Calculated properties

Formula  Symmetry  Functional  Result
orthorhombic Ac2O2(CO3)  Cmcm, No. 63  r2SCAN with spin–orbit coupling  valence-band spin-splitting energy 0.00 meV; valence-band spin-splitting constant 0.00 eV Å; CB spin splitting 0.00 meV; SOC-induced spin-splitting parameter α (conduction band) 0.00 eV Å
monoclinic Sr2ZnSbAs  P21/m, No. 11  r2SCAN+rVV10  magnitude of e²qQ/h at the Sb site 102 MHz; highest nuclear quadrupole resonance frequency of antimony 28.3 MHz; zz component of the As electric-field-gradient tensor in its principal axis system -9.59 ×10²¹ V/m²; quadrupole asymmetry parameter for arsenic 0.96; magnitude of e²qQ/h at the As site 72.1 MHz; highest nuclear quadrupole resonance frequency of arsenic 41.3 MHz
FeGa2SeS3  P1  DFT (r2SCAN)  energy above the convex hull 15 meV per atom; crystal binding energy relative to isolated atoms 3.81 eV atom⁻¹; density 4.00 g/cm³
orthorhombic Eu5In2Sb6  Pbam, No. 55  r2SCAN+U  Weiss temperature θ_W -14 K
tetragonal La2Cu2In  P4/mbm, No. 127  DFT (r2SCAN)  In 5s orbital occupancy per atom 1.2; E_F-referenced center of mass of the occupied In 5s partial DOS -5.36 eV; In 5p orbital occupancy per atom 2.2; E_F-referenced center of mass of the occupied In 5p partial DOS -1.59 eV
MgPd3Zn2  P4/mmm  DFT (r2SCAN)  mean imaginary part of the interband dielectric function from 800 to 2500 nm 23
triclinic KMoF4  P-1, No. 2  r2SCAN+U  ΔH_f -2.91 eV atom⁻¹
SrZnMnSe3  Cmcm  DFT (r2SCAN)  ΔH_f -1.30 eV atom⁻¹